GeCl4 adsorbed on Ru(0001), with a quarter layer of O in hcp hollows (2×2), coverage 0.99 per nm², intact by vdW-DF2 (remark: at best metastable, as a reacted form is lower in r2SCAN+rVV10) -> shortest bond from adsorbate Cl to surface Ru 2.55 Å
Cl atom adsorbed on bare RuO₂(110), coverage of 0.85 nm⁻² by rev-vdW-DF2 -> shortest bond from adsorbate Cl to surface Ru 2.29 Å